bare Cu(111), dicarbonyl(cyclopentadienyl)cobalt adsorbed on a full inhibitor layer of aniline (bound by aniline → C6H6N* + ½ H2; 5.4 per nm²), 1.48 nm² cell, gas at 10 Pa
functional: transition-state theory on optB88-vdW//r²SCAN+rVV10
remark: not checked against measurements; with estimated vibrations
log10 of the equilibrium fractional coverage by the intact molecule, ignoring reactions (250 °C): -8.9